rhombohedral CPdTi2 in #166 was studied in r²SCAN, where its mean Bader basin volume (Ti) equals 9.3 Å³, its mean Bader basin volume (Pd) equals 21.3 Å³ and its mean Bader basin volume (C) equals 12.5 Å³. Within r²SCAN, orthorhombic BClF4Ra in #31 is found to have a mean Bader basin volume (Ra) of 28.0 Å³, a mean Bader basin volume (B) of 1.0 Å³, a mean Bader basin volume (Cl) of 31.3 Å³ and a mean Bader basin volume (F) of 15.7 Å³. hexagonal Ir6MnNb in #187 was studied in r²SCAN, where its mean Bader basin volume (Nb) equals 10.9 Å³, its mean Bader basin volume (Mn) equals 9.2 Å³ and its mean Bader basin volume (Ir) equals 15.9 Å³. hexagonal Ba2Si5Sr2Zn3 in #187 was studied in r²SCAN, where its mean Bader basin volume (Ba) equals 28.1 Å³, its mean Bader basin volume (Sr) equals 19.8 Å³, its mean Bader basin volume (Zn) equals 20.8 Å³ and its mean Bader basin volume (Si) equals 28.4 Å³. Within r²SCAN, rhombohedral Au3Sr2 in #166 is found to have a mean Bader basin volume (Sr) of 20.1 Å³ and a mean Bader basin volume (Au) of 33.7 Å³. Within r²SCAN, tetragonal N4PTbZn2 in #121 is found to have a mean Bader basin volume (Tb) of 14.3 Å³, a mean Bader basin volume (Zn) of 10.1 Å³, a mean Bader basin volume (P) of 3.5 Å³ and a mean Bader basin volume (N) of 13.0 Å³. Within r²SCAN, ZnInGaO4 in Cmcm is found to have a mean Bader basin volume (Zn) of 10.6 Å³, a mean Bader basin volume (In) of 11.4 Å³, a mean Bader basin volume (Ga) of 8.7 Å³ and a mean Bader basin volume (O) of 13.1 Å³. rhombohedral Al2CuYb in #166 was studied in r²SCAN, where its mean Bader basin volume (Yb) equals 16.7 Å³, its mean Bader basin volume (Cu) equals 21.5 Å³ and its mean Bader basin volume (Al) equals 16.4 Å³. Within r²SCAN+rVV10, tetragonal H6SeSi2 in #96 is found to have a mean Bader basin volume (Si) of 6.8 Å³, a mean Bader basin volume (H) of 12.8 Å³ and a mean Bader basin volume (Se) of 36.0 Å³. Within r²SCAN+rVV10, monoclinic La2PuTe6Tl3 in #12 is found to have a mean Bader basin volume (Tl) of 32.8 Å³, a mean Bader basin volume (La) of 23.8 Å³, a mean Bader basin volume (Pu) of 23.7 Å³ and a mean Bader basin volume (Te) of 45.2 Å³. Tl3AgMn2Se6 in C2/m was studied in r²SCAN, where its mean Bader basin volume (Tl) equals 27.6 Å³, its mean Bader basin volume (Ag) equals 18.8 Å³, its mean Bader basin volume (Mn) equals 11.4 Å³ and its mean Bader basin volume (Se) equals 27.2 Å³. Sc6Ni2Pt in Immm was studied in r²SCAN, where its mean Bader basin volume (Sc) equals 14.4 Å³, its mean Bader basin volume (Ni) equals 23.8 Å³ and its mean Bader basin volume (Pt) equals 37.4 Å³. rhombohedral Ga4Ni2Zn in #166 was studied in r²SCAN, where its mean Bader basin volume (Ni) equals 14.2 Å³, its mean Bader basin volume (Zn) equals 16.6 Å³ and its mean Bader basin volume (Ga) equals 15.9 Å³. Within r²SCAN+U+rVV10, cubic Cl6CrFr2K in #225 is found to have a mean Bader basin volume (Fr) of 42.2 Å³, a mean Bader basin volume (K) of 19.1 Å³, a mean Bader basin volume (Cr) of 9.1 Å³ and a mean Bader basin volume (Cl) of 31.3 Å³. Within r²SCAN+U, Fe2B2O5 in P-1 is found to have a mean Bader basin volume (Fe) of 9.9 Å³, a mean Bader basin volume (B) of 1.5 Å³ and a mean Bader basin volume (O) of 13.7 Å³. Within r²SCAN, Ba3Rh2WO9 in P63/mmc is found to have a mean Bader basin volume (Ba) of 21.6 Å³, a mean Bader basin volume (Rh) of 11.5 Å³, a mean Bader basin volume (W) of 8.6 Å³ and a mean Bader basin volume (O) of 11.9 Å³. Within r²SCAN, orthorhombic Mg2Rh3Sb in #65 is found to have a mean Bader basin volume (Mg) of 5.3 Å³, a mean Bader basin volume (Rh) of 21.7 Å³ and a mean Bader basin volume (Sb) of 16.9 Å³. Within r²SCAN, ErP5O14 in Pnma is found to have a mean Bader basin volume (Er) of 12.4 Å³, a mean Bader basin volume (P) of 2.8 Å³ and a mean Bader basin volume (O) of 15.4 Å³. Within r²SCAN, orthorhombic B10CoSr2 in #55 is found to have a mean Bader basin volume (Sr) of 15.7 Å³, a mean Bader basin volume (Co) of 11.4 Å³ and a mean Bader basin volume (B) of 9.4 Å³. Ca3HoSb3 in Cc was studied in r²SCAN+rVV10, where its mean Bader basin volume (Ca) equals 15.1 Å³, its mean Bader basin volume (Ho) equals 18.9 Å³ and its mean Bader basin volume (Sb) equals 46.7 Å³. Within r²SCAN, rhombohedral CaHfLa2O6 in #146 is found to have a mean Bader basin volume (Ca) of 11.3 Å³, a mean Bader basin volume (La) of 19.3 Å³, a mean Bader basin volume (Hf) of 10.0 Å³ and a mean Bader basin volume (O) of 14.7 Å³. monoclinic AsNpS in #11 was studied in r²SCAN, where its mean Bader basin volume (Np) equals 19.9 Å³, its mean Bader basin volume (As) equals 22.1 Å³ and its mean Bader basin volume (S) equals 23.7 Å³. Eu2Au2Sn5 in P21/m was studied in r²SCAN, where its mean Bader basin volume (Eu) equals 20.8 Å³, its mean Bader basin volume (Au) equals 26.8 Å³ and its mean Bader basin volume (Sn) equals 26.7 Å³. Within r²SCAN+U, BaCo2SbF8 in P-1 is found to have a mean Bader basin volume (Ba) of 24.8 Å³, a mean Bader basin volume (Co) of 12.9 Å³, a mean Bader basin volume (Sb) of 15.5 Å³ and a mean Bader basin volume (F) of 14.7 Å³. GdFeO3-type O3VY was studied in r²SCAN+U, where its mean Bader basin volume (Y) equals 12.0 Å³, its mean Bader basin volume (V) equals 7.8 Å³ and its mean Bader basin volume (O) equals 12.2 Å³. monoclinic Ga3Sr3Zn in #12 was studied in r²SCAN, where its mean Bader basin volume (Sr) equals 22.1 Å³, its mean Bader basin volume (Zn) equals 24.6 Å³ and its mean Bader basin volume (Ga) equals 34.4 Å³. CuZn(SO4)2 in P21/c was studied in r²SCAN+U, where its mean Bader basin volume (Cu) equals 10.0 Å³, its mean Bader basin volume (Zn) equals 8.7 Å³, its mean Bader basin volume (S) equals 3.4 Å³ and its mean Bader basin volume (O) equals 13.9 Å³. Within r²SCAN+rVV10, monoclinic I4LaSr in #15 is found to have a mean Bader basin volume (Sr) of 20.7 Å³, a mean Bader basin volume (La) of 24.5 Å³ and a mean Bader basin volume (I) of 46.5 Å³. Within r²SCAN, monoclinic Ag2Cu5 in #12 is found to have a mean Bader basin volume (Cu) of 12.0 Å³ and a mean Bader basin volume (Ag) of 16.1 Å³. Within r²SCAN+rVV10, monoclinic Ba2BiS6Ta in #12 is found to have a mean Bader basin volume (Ba) of 27.3 Å³, a mean Bader basin volume (Bi) of 20.4 Å³, a mean Bader basin volume (Ta) of 11.9 Å³ and a mean Bader basin volume (S) of 28.7 Å³. Within r²SCAN, cubic RhRuVZn in #216 is found to have a mean Bader basin volume (V) of 9.2 Å³, a mean Bader basin volume (Ru) of 16.6 Å³, a mean Bader basin volume (Rh) of 16.6 Å³ and a mean Bader basin volume (Zn) of 10.5 Å³. Within r²SCAN+rVV10, monoclinic PtS6V2 in #12 is found to have a mean Bader basin volume (Pt) of 15.4 Å³, a mean Bader basin volume (V) of 8.8 Å³ and a mean Bader basin volume (S) of 21.5 Å³.